Task: estimate the HSE06 result for CuPtSc (space group I4mm).
Answer: DOS within ~0.2 eV of EF 0.409 states/eV per atom and average vF 5.762 10⁵ m/s

Task: estimate the PBEsol result for the (1 0 0) facet of Al3Ag (space group Pmmn) (7.3-Å-thick slab) (remark: doubtful).
Answer: DOS within ~0.2 eV of EF 0.265 states/eV per atom

Task: estimate the r²SCAN+SOC result for the (1 0 1) facet of Al3Pd2Nb (space group P4/mmm) (8.5-Å-thick slab).
Answer: DOS within ~0.2 eV of EF 0.482 states/eV per atom

Task: estimate the PBEsol result for PtFeTi2 (space group P4/mmm).
Answer: DOS within ~0.2 eV of EF 0.905 states/eV per atom, average vF 2.631 10⁵ m/s, polycrystalline shear modulus in the Voigt-Reuss-Hill approximation 56.43 GPa, Hill Young's modulus EH 155.3 GPa, stiffness matrix element C11 359.1 GPa and stiffness matrix element C12 105.0 GPa

Q: What does r²SCAN+D3(BJ) give for ordered In0.5Al0.5Sb (space group Cm)?
A: The DOS within ~0.2 eV of EF is 0.396 states/eV per atom.

Task: estimate the PBEsol result for GaNiPdTi (space group F-43m).
Answer: DOS within ~0.2 eV of EF 0.827 states/eV per atom, average vF 2.830 10⁵ m/s, polycrystalline shear modulus in the Voigt-Reuss-Hill approximation 31.19 GPa, Hill Young's modulus EH 88.53 GPa, stiffness matrix element C11 192.2 GPa and stiffness matrix element C12 178.2 GPa

Q: What does AM05 give for a (001)-oriented slab of Sn6Fe4Y (~9 Å thick, indexed on the ordered crystal's axes, outermost Sn replaced by Si)?
A: The DOS within ~0.2 eV of EF is 0.946 states/eV per atom, the spin polarization around the Fermi energy is -28.54 % and the maximum atom-resolved spin moment is 1.500 μB.

Q: What does r2SCAN give for MnFe3PtNi3 (space group P4mm)?
A: The DOS within ~0.2 eV of EF is 0.676 states/eV per atom, the spin polarization around the Fermi energy is -58.95 % and the maximum atom-resolved spin moment is 3.700 μB.

Q: What does BEEF-vdW give for In2Pt2Sr (space group C2/m)?
A: The DOS within ~0.2 eV of EF is 0.411 states/eV per atom.

Task: estimate the r2SCAN result for the (0 0 1) facet of RhBa2 (space group P4_2/mnm) (11.4-Å-thick slab).
Answer: DOS within ~0.2 eV of EF 0.946 states/eV per atom

Task: estimate the SOGGA result for the (1 1 0) facet of CuW4Ta5 (space group P4/mmm) (9.1-Å-thick slab).
Answer: DOS within ~0.2 eV of EF 0.878 states/eV per atom

Q: What does HSE06 give for CaAuBi (space group F-43m)?
A: The DOS within ~0.2 eV of EF is 0.064 states/eV per atom.

Task: estimate the PBEsol+D3(BJ) result for a (110)-oriented slab of BiRb3 (~10 Å thick).
Answer: DOS within ~0.2 eV of EF 0.939 states/eV per atom

Task: estimate the HSE06 result for a (10-10)-oriented slab of In5NiY3 (with a thickness of about 13 Å, orientation given in the ordered crystal's own axes).
Answer: DOS within ~0.2 eV of EF 0.381 states/eV per atom

Task: estimate the PBEsol result for PtAuGa2 (space group Pmc21).
Answer: DOS within ~0.2 eV of EF 0.278 states/eV per atom, polycrystalline shear modulus in the Voigt-Reuss-Hill approximation 41.08 GPa, Hill Young's modulus EH 111.7 GPa, ν_VRH 0.360, polycrystalline P-wave velocity 3.742 km s⁻¹ and aggregate shear-wave velocity VS 1.751 km s⁻¹

Q: What does vdW-DF2 give for PtCoIr2 (space group R3m)?
A: The DOS within ~0.2 eV of EF is 1.152 states/eV per atom, the average vF is 4.131 10⁵ m/s, the spin polarization around the Fermi energy is -17.12 % and the maximum atom-resolved spin moment is 1.585 μB.